Calculated properties

| crystal | space group | system | functional | energy barrier to migration in three dimensions using only the diffusing ion's own sites [eV] |
|---|---|---|---|---|
| cadmium beryllium sulfide (Cd₃BeS₄) | #121 | Be vacancy (Va_Be) diffusion, ion charge: 2, path: the easiest that leads in all three directions | r²SCAN on a learned potential's paths | 3.61 |